Task: estimate the r2SCAN+rVV10 result for KO2 (space group Immm) (remark: the magnetic order is undecided).
Answer: largest atomic moment 0.32 μB, magnetisation 0.24 T and lead of parallel spins over the best other order 3 meV per magnetic atom

Measurements on NiSO4 (Cmcm) find an ordered moment of 2.1 μB (CrVO4 type, for Ni, neutron diffraction).
Q: What does r2SCAN+rVV10 give for NiSO4 (space group Cmcm)?
A: The largest atomic moment is 1.68 μB, the magnetisation is 0.00 T and the lead of parallel spins over the best other order is -17 meV per magnetic atom.

Q: What does PBE give for Gd3Si5 (space group P-62m)?
A: The largest atomic moment is 6.97 μB, the magnetisation is 0.00 T, the size of the spin polarisation at Fermi level is 0.0 % and the lead of parallel spins over the best other order is -22 meV per magnetic atom.

Q: What does r2SCAN+rVV10 give for PbCuF4 (space group P4/mbm)?
A: The largest atomic moment is 0.75 μB, the magnetisation is 0.00 T and the lead of parallel spins over the best other order is -1 meV per magnetic atom.